Computed values

We ran DFT-HSE06 on the (010) surface of Ti2Pt3 (Cmcm) (4.7 Å film) and found that its DOS near EF (about ±0.2 eV) is 0.537 states/eV per atom.